| compound | symmetry | theory | plasma frequency [eV] | √⟨v_F²⟩ [×10⁵ m/s] | ρ<sub>0</sub> × λ [×10⁻¹⁶ Ω m²] | min. plasma freq. [eV] | ħω_p (max) [eV] | product of bulk resistivity and mean free path (ρ<sub>0λ</sub>) along the optimal axis [×10⁻¹⁶ Ω m²] |
|---|---|---|---|---|---|---|---|---|
| FeLa<sub>2</sub>C<sub>2</sub> | #62 | r2SCAN meta-GGA | 2.58 | 3.11 | 24.5 | 1.66 | 3.39 | 15.8 |